DFT results

1. strontium lead titanium oxide (SrPbTi2O6) (P4/mmm, tetragonal), under biaxial strain of +1% in the (001) plane: r²SCAN (remark: doubtful) conduction-band effective mass 0.68 mₑ
2. rutile germanium(IV) oxide (P42/mnm, tetragonal), +2.25% biaxial strain in (110), no Poisson relaxation: MACE-MPA-0 (machine-learned potential) (remark: without LO-TO splitting) highest phonon wavenumber at q = 0 (without LO–TO splitting) 734 cm⁻¹; vs expt.: unstrained GeO2 (rutile, P42/mnm): highest zone-centre phonon 870 cm⁻¹ (single crystal, B2g, Raman)
3. PbSi (Pm-3m): GGA-PBEsol (remark: doubtful: it includes the strain energy of another functional's geometry) total-energy difference E − E_I-4m2 20.67 meV per atom
4. In2Ga2Se3Te (P3m1), +2.4% shear strain between [11-20] and [0001]: SevenNet-l3i5+D3(BJ) (machine-learned potential) strain energy 0.288 meV per atom, τ 0.136 GPa
5. Sn2AsPCl2, free-standing 2D crystal: r²SCAN formation energy -0.45 eV per atom
6. MgSnAs2 (P3m1): r²SCAN formation energy -0.35 eV per atom
7. AlB3N3As (Pmm2, orthorhombic): revPBE+D3(BJ) conduction-band effective mass 0.58 mₑ
8. CdPbSSe (Pmm2, orthorhombic): r²SCAN density 5.576 g cm⁻³, average distance from each atom to its closest neighbor 2.667 Å, lattice parameter a 4.340 Å, b 4.560 Å, c lattice constant 6.481 Å, ⟨d⟩ from the Pb site to its 4 NNs 2.894 Å
9. vanadium trichloride (VCl3) (R-3, rhombohedral): r2SCAN+rVV10 (remark: not the ground state) magnetic moment 0.00 μB per atom
10. hafnium zirconium sulfide (Hf3Zr2S10), free-standing 2D crystal: r²SCAN conduction band minimum below the vacuum level 5.18 eV
11. ZrCl (P63mc): r²SCAN (remark: doubtful: it includes the strain energy of another functional's geometry) total-energy difference E − E_R-3m 519.2 meV per atom
12. lithium vanadium fluoride (LiVF4) (I41/a, tetragonal), spin-restricted: revPBE (remark: doubtful: it relaxed to a cell whose proportions differ from the given one's by over 8%) atomic volume 11.6 Å³ per atom
13. germanium(II) selenide (GeSe), free-standing 2D crystal: PBE+D3 (remark: doubtful) conduction band minimum below the vacuum level 2.95 eV
14. reidite (ZrSiO4) (I41/a), +2% biaxial strain in the (100) plane: r²SCAN mh* (harmonic average over directions) 1.438 mₑ
15. scandium aluminum nitride (ScAlN2) (R-3m, rhombohedral), +2% biaxial strain in (11-20), no Poisson relaxation: vdW-DF-cx computed band gap Eg 0.85 eV
16. hafnium titanium vanadium oxide (HfTi2VO8) (Pmmm, orthorhombic): GGA-PBEsol (remark: doubtful: it includes the strain energy of another functional's geometry) formation energy -3.02 eV per atom
17. barium ferroniobate (Ba2FeNbO6) (P4/mmm, tetragonal), under biaxial strain of +1.5% in the (001) plane: revTPSS (remark: not the ground state) DOS near EF (about ±0.2 eV) 0.230 states/eV per atom, degree of spin polarisation around EF -38.22 %, largest atomic spin magnetic moment 3.622 μB
18. Ba2LaNbO6 (C2/m), -2% biaxial strain in the (100) plane: GGA-PBEsol (remark: doubtful) conduction-band effective mass 0.77 mₑ
19. cadmium zinc oxide (CdZnO2) (P4mm, tetragonal): rVV10 density 6.172 g cm⁻³, average distance from each atom to its closest neighbor 2.131 Å, lattice parameter a 4.091 Å, c lattice constant 10.12 Å, ⟨d⟩ from the Zn site to its 4 NNs 2.085 Å
20. yttrium lutetium oxide (YLuO3) (P3m1, trigonal), +3% biaxial strain in (0001), no Poisson relaxation: HSE06@PBE computed Eg^dir 5.405 eV
21. ScAlTe2H2 (Pmm2), at 4 GPa: GGA-PBEsol d_max from H to its first coordination shell 1.896 Å, volume strain εV -6.156 %
22. lutetium orthotantalate (LuTaO4) (Cmmm, orthorhombic): GW (G0W0 from PBE) (remark: doubtful: the result may have an error that comes from the set-up or the analysis) computed band gap Eg 2.65 eV
23. Ru-Rh-Ni-Al compound RuRhNiAl3 (P4mm, tetragonal): PET-OMat-S (machine-learned potential) atomic volume 13.1 Å³ per atom
24. vanadium(IV) sulfide (VS2), free-standing 2D crystal: GGA-PBEsol degree of spin polarisation around EF -0.54 %
25. Bi2OSe2, free-standing 2D crystal: r²SCAN conduction band minimum below the vacuum level 4.15 eV
26. tetrataenite (NiFe): MEAM (force field) Hill-averaged shear modulus GH 70.90 GPa, E_Hill 188.0 GPa, single-crystal elastic constant C11 332.9 GPa, single-crystal elastic constant C12 90.90 GPa, single-crystal elastic constant C13 111.0 GPa, single-crystal elastic constant C33 325.6 GPa
27. Ge6O (P-31c, trigonal): GGA-PBEsol atomic volume 16.6 Å³ per atom
28. W2AuAl5 (P4/mmm): GGA-PBE atomic volume 15.7 Å³ per atom
29. WSSe, free-standing 2D crystal: Stillinger-Weber (force field) (remark: without LO-TO splitting) highest phonon wavenumber at q = 0 (without LO–TO splitting) 461 cm⁻¹
30. gallium aluminum arsenide (Ga2AlAs3) (Imm2, orthorhombic), under biaxial strain of +1.5% in the (001) plane: PET-OMat-S (machine-learned potential) (remark: without LO-TO splitting) highest phonon wavenumber at q = 0 (without LO–TO splitting) 337 cm⁻¹
31. K2TaSbO6 (Fm-3m, cubic): SevenNet-l3i5 (machine-learned potential) formation energy -2.12 eV per atom
32. GaAlPAs (P3m1), +0.5% biaxial strain in the (0001) plane: GFN1-xTB (tight binding) atomic volume 22.6 Å³ per atom